Computed values

Sm3InN (space group Pm-3m), +1.5% uniaxial strain along [001]; DFT (PBE); density of states within about 0.2 eV of the Fermi level: 3.988 states/eV per atom; spin polarisation near the Fermi level: 75.44 %; largest spin moment on one atom: 5.421 μB; energy relative to the unstrained cell: 1.225 meV/atom; uniaxial stress, positive in tension: 1.117 GPa
cadmium(II) selenide (space group #225); RPBE (remark: doubtful); density of states within about 0.2 eV of the Fermi level: 0.137 states/eV per atom
PdNi (space group #166), initial space group R-3m; r2SCAN meta-GGA; density of states within about 0.2 eV of the Fermi level: 1.138 states/eV per atom; mean Fermi velocity: 3.260 10⁵ m/s; spin polarisation near the Fermi level: -70.51 %; largest spin moment on one atom: 0.967 μB
HfTiN (space group #31), +1.6% strain along the [010] axis, no transverse cell relaxation; r2SCAN meta-GGA; density of states within about 0.2 eV of the Fermi level: 0.434 states/eV per atom; energy relative to the unstrained cell: 3.133 meV/atom; uniaxial stress, positive in tension: 4.499 GPa
CdCrO2 (space group #11); DFT (PBEsol); density of states within about 0.2 eV of the Fermi level: 0.359 states/eV per atom; spin polarisation near the Fermi level: 60.63 %; largest spin moment on one atom: 2.970 μB
SnZrSSe3 (space group #6), in the unit cell of SnPtSSe3; rev-vdW-DF2; density of states within about 0.2 eV of the Fermi level: 0.183 states/eV per atom
Ni3Sn2Sb2 (space group C2/m), -2% biaxial strain in the (100) plane; optB88-vdW; density of states within about 0.2 eV of the Fermi level: 0.472 states/eV per atom; energy relative to the unstrained cell: 6.161 meV/atom; mean in-plane stress, positive in tension: -2.602 GPa
BaCaNb2O6 (space group #123), uniaxial [100] strain of +0.75%; DFT (PBEsol) (remark: doubtful); density of states within about 0.2 eV of the Fermi level: 0.244 states/eV per atom
antiperovskite Cu3PdN; DFT (PBE); density of states within about 0.2 eV of the Fermi level: 0.111 states/eV per atom
Ti2Nb3CN4 (space group #71); PW91; density of states within about 0.2 eV of the Fermi level: 0.424 states/eV per atom
Zr2VC (space group #194), in the unit cell of Zr2AlC; DFT (PBEsol); density of states within about 0.2 eV of the Fermi level: 1.070 states/eV per atom; spin polarisation near the Fermi level: 40.77 %; largest spin moment on one atom: 1.276 μB
Pb5C3Ge2 (space group P3m1), at 3 GPa; r2SCAN meta-GGA; density of states within about 0.2 eV of the Fermi level: 0.206 states/eV per atom